| Crystal | Symmetry | System | Theory | Result |
|---|---|---|---|---|
| Br<sub>3</sub>Fr<sub>2</sub>I<sub>2</sub>Li<sub>3</sub> | C2/m, monoclinic | - | PET-MAD-S 1.6+D3(BJ) (machine-learned potential) | incompressibility 15 GPa |
| AlF<sub>6</sub>La | R-3, rhombohedral | - | SevenNet-l3i5 (machine-learned potential) | incompressibility 11 GPa |
| Be2Si2P3Sb | C2 | - | PET-OMat-S (machine-learned potential) | G<sub>Hill</sub> 57.64 GPa; E<sub>VRH</sub> 139.0 GPa; ν<sub>VRH</sub> 0.206; polycrystalline longitudinal elastic wave velocity v<sub>l</sub> 6.951 km s⁻¹; shear sound speed (polycrystalline) 4.231 km s⁻¹; Debye characteristic temperature from elastic data 525.0 K |
| Ba<sub>2</sub>InNi<sub>2</sub> | R-3m, rhombohedral | at 4 GPa | MGGAC | theoretical bandgap energy 0.00 eV |